Computed values

MgSe2 (Pnnm, orthorhombic) / r2SCAN+D3(BJ)-ATM / calculated min. direct gap: 1.593 eV
ordered Mg0.25Cd0.75Te (Pmm2, orthorhombic) / DFT (r2SCAN) / lowest q = 0 optical phonon frequency ν_opt (minus sign if imaginary): 33.77 1/cm
TiTaMoAl (F-43m, cubic) / SCAN (remark: doubtful: the average over energy may be far from the value at the Fermi level itself, and can even change the other way) / electronic DOS in a window of about ±0.2 eV centered on the Fermi energy: 0.292 states/eV per atom
NbGa (P21/m, monoclinic) / DFT (LDA) / calculated energy band gap: 0.0 eV